formula & case & theory & remark & lg of the Ru(0001)/chlorinated Si$_{3}$N$_{4}$ uptake rate ratio at 150 °C & lg of the Ru(0001)/chlorinated Si$_{3}$N$_{4}$ uptake rate ratio at 250 °C & lg of the Ru(0001)/chlorinated Si$_{3}$N$_{4}$ uptake rate ratio at 350 °C \\
\hline
bare Ru(0001) versus β-Si3N4(0001) with 6.0 Cl and 6.0 NH per nm² & initial uptake of tricarbonyl(2,3-dimethylbutadiene)ruthenium with no inhibitor, under 10 Pa of precursor & transition-state theory on r2SCAN+rVV10 (no better than guessing on published processes) & this method missed its lab check on sticking probabilities; first steps on ideal surfaces, not a film's selectivity; this approach missed its lab check on selectivity; uptake on Ru(0001) may be too high & 19.5 & 16.6 & 14.6 \\